{"formula": "low-density non-crystalline InGaZnO4 (mass density 5.53 g/cm³)", "case": "Ga atom (neighbours O at 1.84, 1.86 and 1.89 Å; H at 1.65 Å; nearest metal Zn at 2.86 Å; 1.65 Å from the defect) at an O vacancy holding two H (charge 0; as two H on metals; the missing O was bonded to 1 In and 2 Ga; nearest metals Ga at 1.6 Å, In at 2.2 Å, Ga at 2.5 Å, Zn at 2.9 Å and Ga at 3.6 Å)", "xc": "r2SCAN ΔSCF", "remark": "not checked against measurements; a learned potential made the glass", "core-level Ga 2p binding-energy shift (relative to its element's mean in the defect-free film) [eV]": -0.04}